Calculated properties

| Crystal | Space group | Case | Theory | Result |
|---|---|---|---|---|
| HfCoAl2 | Cmcm, #63 | - | the bands' velocities (r²SCAN, with PBEsol's spin-orbit correction) | r2SCAN plasma frequency 3.85 eV |
| antiperovskite Nd3InN | Pm-3m | - | r²SCAN | r2SCAN plasma frequency 3.20 eV; r2SCAN resistivity of a square wire of width 8 nm at 300 K 55.7 μΩ cm; ρph(77 K) from Ziman's formula with r2SCAN 5.28 μΩ cm; electron transport lifetime τtr at 300 K (Drude model, r2SCAN) 15.0 fs; temperature coefficient of the phonon-limited resistivity at 300 K in r2SCAN 0.373 % per K; resistivity anisotropy ρ_max/ρ_min (r2SCAN) 1.00 |
| ScHfN2 | P63/mmc | - | r²SCAN | r2SCAN plasma frequency 3.97 eV; r2SCAN resistivity of a square wire of width 8 nm at 300 K 39.3 μΩ cm; ρph(77 K) from Ziman's formula with r2SCAN 1.59 μΩ cm; electron transport lifetime τtr at 300 K (Drude model, r2SCAN) 14.1 fs; temperature coefficient of the phonon-limited resistivity at 300 K in r2SCAN 0.478 % per K; resistivity anisotropy ρ_max/ρ_min (r2SCAN) 1.18 |
| Ti2Rh5Ga | Pbam, #55 | - | r²SCAN | r2SCAN plasma frequency 2.91 eV; r2SCAN resistivity of a square wire of width 8 nm at 300 K 51.7 μΩ cm; ρph(77 K) from Ziman's formula with r2SCAN 6.96 μΩ cm; electron transport lifetime τtr at 300 K (Drude model, r2SCAN) 12.2 fs; temperature coefficient of the phonon-limited resistivity at 300 K in r2SCAN 0.365 % per K; resistivity anisotropy ρ_max/ρ_min 1.83 |
| LaTh4GaAs4 | I4/m, #87 | spin-orbit: if heavy | the bands' velocities (r²SCAN, with PBEsol's spin-orbit correction) | r2SCAN plasma frequency 3.09 eV |
| TlHf3S6 | P-3m1 | - | r²SCAN | r2SCAN plasma frequency 2.37 eV; r2SCAN resistivity of a square wire of width 8 nm at 300 K 124.7 μΩ cm; ρph(77 K) from Ziman's formula with r2SCAN 33.47 μΩ cm; electron transport lifetime τtr at 300 K (Drude model, r2SCAN) 5.6 fs; temperature coefficient of the phonon-limited resistivity at 300 K in r2SCAN 0.348 % per K; resistivity anisotropy ρ_max/ρ_min 194.56 |
| PdPtCu6 | Fm-3m, #225 | spin-orbit: if heavy | the bands' velocities (r²SCAN, with PBEsol's spin-orbit correction) | r2SCAN plasma frequency 6.18 eV |
| Lu3BiSb2 | P-3m1, #164 | spin-orbit: if heavy | the bands' velocities (r²SCAN, with PBEsol's spin-orbit correction) | r2SCAN plasma frequency 2.28 eV |
| ScMg3B8 | Fmmm, #69 | - | r²SCAN | r2SCAN plasma frequency 4.19 eV; r2SCAN resistivity of a square wire of width 8 nm at 300 K 37.2 μΩ cm; ρph(77 K) from Ziman's formula with r2SCAN 0.41 μΩ cm; electron transport lifetime τtr at 300 K (Drude model, r2SCAN) 11.8 fs; relative temperature coefficient of the electron-phonon resistivity, d(ln ρ)/dT, at 300 K 0.608 % per K; resistivity anisotropy ρ_max/ρ_min (r2SCAN) 1.30 |
| Ni3GaTe2 | R3m | - | r²SCAN | r2SCAN plasma frequency 4.00 eV; r2SCAN resistivity of a square wire of width 8 nm at 300 K 22.6 μΩ cm; ρph(77 K) from Ziman's formula with r2SCAN 3.72 μΩ cm; electron transport lifetime τtr at 300 K (Drude model, r2SCAN) 14.0 fs; temperature coefficient of the phonon-limited resistivity at 300 K in r2SCAN 0.358 % per K; resistivity anisotropy ρ_max/ρ_min 39.33 |
| Ni2Be3Si | R3m, #160 | - | r²SCAN | r2SCAN plasma frequency 3.51 eV; r2SCAN resistivity of a square wire of width 8 nm at 300 K 43.8 μΩ cm; ρph(77 K) from Ziman's formula with r2SCAN 2.92 μΩ cm; electron transport lifetime τtr at 300 K (Drude model, r2SCAN) 15.8 fs; relative temperature coefficient of the electron-phonon resistivity, d(ln ρ)/dT, at 300 K 0.407 % per K; resistivity anisotropy ρ_max/ρ_min (r2SCAN) 1.03 |
| ScZr2N3 | Pnnm, #58 | - | r²SCAN | r2SCAN plasma frequency 2.55 eV; r2SCAN resistivity of a square wire of width 8 nm at 300 K 54.4 μΩ cm; ρph(77 K) from Ziman's formula with r2SCAN 1.91 μΩ cm; electron transport lifetime τtr at 300 K (Drude model, r2SCAN) 21.2 fs; relative temperature coefficient of the electron-phonon resistivity, d(ln ρ)/dT, at 300 K 0.487 % per K; resistivity anisotropy ρ_max/ρ_min (r2SCAN) 1.61 |
| Pd6ZnBi | P4/mmm | - | the bands' velocities (r²SCAN, with PBEsol's spin-orbit correction) | r2SCAN plasma frequency 3.48 eV |
| Ca2Pd6Be | Fm-3m | - | r²SCAN | r2SCAN plasma frequency 4.70 eV; r2SCAN resistivity of a square wire of width 8 nm at 300 K 23.9 μΩ cm; ρph(77 K) from Ziman's formula with r2SCAN 1.24 μΩ cm; electron transport lifetime τtr at 300 K (Drude model, r2SCAN) 32.1 fs; temperature coefficient of the phonon-limited resistivity at 300 K in r2SCAN 0.365 % per K; resistivity anisotropy ρ_max/ρ_min (r2SCAN) 1.00 |
| Sc5O6 | C2/m, #12 | - | r²SCAN | r2SCAN plasma frequency 4.59 eV; r2SCAN resistivity of a square wire of width 8 nm at 300 K 40.7 μΩ cm; ρph(77 K) from Ziman's formula with r2SCAN 1.78 μΩ cm; electron transport lifetime τtr at 300 K (Drude model, r2SCAN) 7.2 fs; temperature coefficient of the phonon-limited resistivity at 300 K in r2SCAN 0.444 % per K; resistivity anisotropy ρ_max/ρ_min (r2SCAN) 1.48 |
| Sc6GeSe5 | C2/m, #12 | - | r²SCAN | r2SCAN plasma frequency 4.13 eV; r2SCAN resistivity of a square wire of width 8 nm at 300 K 50.2 μΩ cm; ρph(77 K) from Ziman's formula with r2SCAN 4.11 μΩ cm; electron transport lifetime τtr at 300 K (Drude model, r2SCAN) 9.7 fs; temperature coefficient of the phonon-limited resistivity at 300 K in r2SCAN 0.368 % per K; resistivity anisotropy ρ_max/ρ_min (r2SCAN) 1.18 |